Computed values

ordered Mg0.5Cd0.5As2 (F222) (1 + 1 superlattice) was studied in DFT-r2SCAN, where its calculated density equals 4.871 g cm⁻³, its mean distance to the closest neighbouring atom equals 2.528 Å, its lattice parameter a equals 4.657 Å, its b-axis length equals 11.22 Å, its lattice constant c equals 11.38 Å and its avg. distance from Cd to its 4 NNs equals 2.716 Å.